First-principles data

Task: estimate the PBEsol result for Pb7SnS8 (Fm-3m).
Answer: longitudinal speed of sound in a polycrystal 3.722 km/s, transverse speed of sound in a polycrystal 2.086 km/s and elastic Debye temperature 235.3 K

Q: What does PBEsol give for Cu5Ge (R32) (-0.75% [11-20] uniaxial strain)?
A: The computed band gap is 0.0 eV.

Task: estimate the vdW-DF-cx result for Mg2C (Fm-3m) (-2% [111] uniaxial strain).
Answer: energy relative to the unstrained cell 2.400 meV/atom and uniaxial stress, positive in tension -2.558 GPa

Task: estimate the EV93 result for Lu2TiNbO7 (Cmcm) (remark: doubtful).
Answer: hole mass (harmonic mean over directions) 3.774 m_e

Q: What does PET-MAD-S 1.6 (machine-learned potential) give for Sn2ZnSb2 (P3m1)?
A: The volume is 29 Å³ per atom.

Q: What does HSE06 give for CaAl2O4 (P21/m)?
A: The computed smallest direct gap is 6.902 eV.

Task: estimate the HSE06 result for Pb4SnS5 (R-3m) ([11-20]–[1-100] shear strain: +6.75%).
Answer: computed smallest direct gap 0.494 eV

Task: estimate the mBEEF result for C8H4Cr2Se8P2 (Cmce).
Answer: mean electron effective mass 4.18 electron masses

Q: What does HSE06 give for BaLa2CaS5 (I4/mcm)?
A: The computed band gap is 2.1 eV.

Q: What does PET-OMat-S (machine-learned potential) give for Mg3ZnPb2S4Se2 (P1) ((001) in-plane biaxial strain of -1.5%)?
A: The energy relative to the unstrained cell is 1.613 meV/atom and the mean in-plane stress, positive in tension is -0.636 GPa.

Q: What does r2SCAN give for Ti2SiGeO8 (I-4m2) (at the lattice parameters of Zr2SiGeO8)?
A: The onset of strong absorption (10 per μm) is 2.817 eV, the reflectance at 589 nm is 20.81 %, the refractive index at 589 nm is 2.678, the extinction coefficient at 589 nm is 0.000, the refractive index at 193 nm is 1.434 and the extinction coefficient at 193 nm is 1.540.

Task: estimate the rVV10 result for C4H5N3O5 (P-1) (at 2 GPa) (remark: doubtful).
Answer: hole mass (harmonic mean over directions) 3.044 m_e

Task: estimate the rev-vdW-DF2 result for PbBi2S4 (R-3m).
Answer: mean electron effective mass 0.21 electron masses

Q: What does PET-OMAD-S (machine-learned potential) give for Hf3MoC4 (I4/mmm) (remark: without LO-TO splitting)?
A: The highest zone-center phonon frequency is 652 cm⁻¹.

Q: What does r2SCAN give for In3GaAl2Sb5P (Cm) (at the lattice parameters of In3GaAl2As5P)?
A: The mean distance to the nearest neighbour is 2.457 Å and the mean distance from the Sb site to its 4 nearest neighbours is 2.573 Å.

Task: estimate the MACE-MPA-0 (machine-learned potential) result for Pt7Co (I4/mmm) (remark: not the ground state).
Answer: volume 15 Å³ per atom

Task: estimate the PBEsol result for Pb3Hg2Zn3S8 (P3m1).
Answer: volume 26 Å³ per atom

Task: estimate the HSE06 result for Fe3Cu (Cmcm).
Answer: net magnetic moment 2.1 μB per atom

Q: What does SevenNet-0 (machine-learned potential) give for Mn2Ni4SiGe (P4/mmm)?
A: The bulk modulus is 145 GPa.

Task: estimate the LDA result for SrCaSiO4 (Cmcm) (remark: doubtful: it includes the strain energy of another functional's geometry).
Answer: formation energy -3.2 eV per atom

Task: estimate the SevenNet-l3i5 (machine-learned potential) result for NbMo3Se7Te (P3m1) (remark: doubtful: it includes the strain energy of another functional's geometry).
Answer: formation energy -0.7 eV per atom

Task: estimate the PBEsol+DMFT result for Mn4Fe2PtNi3 (P4mm).
Answer: largest lasting moment of a d shell in the paramagnet 3.406 μB and largest instantaneous moment of a d shell 3.590 μB

Task: estimate the rev-vdW-DF2 result for Ca2Ir3As4 (P4mm) (uniaxially strained by +1.5% along [001], zero transverse strain) (remark: doubtful).
Answer: density of states within about 0.2 eV of the Fermi level 0.407 states/eV per atom

Q: What does PBEsol give for PbMgZn2Te4 (P3m1)?
A: The hole mass (harmonic mean over directions) is 0.532 m_e and the median energy of the optical transitions is 3.749 eV.